Simulation summary

When V4C3 in #12 is calculated with r²SCAN+rVV10, the DOS near E_F (about ±0.2 eV) is 0.551 states/eV per atom.
When Hf5Cd in #123 is calculated with DFT-LDA, the DOS near E_F (about ±0.2 eV) is 1.193 states/eV per atom.
When SrCu2SiAs in #107 is calculated with DFT-LDA, the DOS near E_F (about ±0.2 eV) is 0.236 states/eV per atom.
We ran PBEsol+SOC on B5N3As2 in Imm2 and found that its DOS near E_F (about ±0.2 eV) is 0.042 states/eV per atom.
We ran DFT (PBEsol) on Ti3PdAg2 in P4/mmm and found that its DOS near E_F (about ±0.2 eV) is 1.272 states/eV per atom, its electron spin polarization in an energy window around E_F is -3.41 %, its maximum atom-resolved spin moment is 0.241 μB, its Drude ħω_p (rms average over x, y and z) is 5.288 eV, its Drude ħω_p (ab-plane component) is 5.516 eV and its unscreened plasma frequency along c is 4.801 eV.
When Sr2Mg2HfScAu4 in C222 is calculated with optPBE-vdW, the DOS near E_F (about ±0.2 eV) is 0.974 states/eV per atom.
We ran BEEF-vdW on NbZn2Ga in #123 (-2.25% [100] uniaxial strain) and found that its DOS near E_F (about ±0.2 eV) is 0.228 states/eV per atom, its average Fermi velocity is 7.005 10⁵ m/s, its strain energy E_s is 4.631 meV/atom and its σ (uniaxial, tension positive) is -3.893 GPa.
We ran hybrid DFT (HSE06) on TaMo2C in P63/mmc and found that its DOS near E_F (about ±0.2 eV) is 0.553 states/eV per atom.
When ZrAl3-type Pd3In in I4/mmm is calculated with DFT (PBEsol) (remark: doubtful: the average over energy may be far from the value at the Fermi level itself, and can even change the other way), the DOS near E_F (about ±0.2 eV) is 0.495 states/eV per atom.
When TiSnTe4 in #156 ((0001) biaxial strain, ε = -0.75%) is calculated with hybrid DFT (HSE06), the DOS near E_F (about ±0.2 eV) is 0.253 states/eV per atom.
When Y2ZrP3 in #139 ((001) biaxial strain, ε = -1%) is calculated with rev-vdW-DF2, the DOS near E_F (about ±0.2 eV) is 0.263 states/eV per atom, the strain energy E_s is 3.881 meV/atom and the average in-plane stress (tensile positive) is -2.981 GPa.
We ran hybrid DFT (HSE06) on NbCuZn in #187 and found that its DOS near E_F (about ±0.2 eV) is 0.505 states/eV per atom and its average Fermi velocity is 3.802 10⁵ m/s.
When NbW2RuC4 in #35 is calculated with hybrid DFT (HSE06), the DOS near E_F (about ±0.2 eV) is 0.170 states/eV per atom.
When Y4AsP2Se in #10 ((001) biaxial strain, ε = +1.5%) is calculated with rev-vdW-DF2, the DOS near E_F (about ±0.2 eV) is 0.220 states/eV per atom, the strain energy E_s is 5.042 meV/atom and the average in-plane stress (tensile positive) is 2.241 GPa.
When MnAg2SnTe4 in #121 is calculated with DFT (PBEsol), the DOS near E_F (about ±0.2 eV) is 0.291 states/eV per atom, the electron spin polarization in an energy window around E_F is 4.65 % and the maximum atom-resolved spin moment is 4.027 μB.
When Hf2VAu in P4/mmm is calculated with LDA (VWN) (remark: doubtful: the average over energy may be far from the value at the Fermi level itself, and can even change the other way), the DOS near E_F (about ±0.2 eV) is 1.111 states/eV per atom.